PW91 gives an Au_Mg center (site 3 of 3) in Mg5ZnO6 in Cmmm (1 in every 20 substituted) a net spin moment of the cell of 1 μB and a largest spin moment on one atom of 0.471 μB.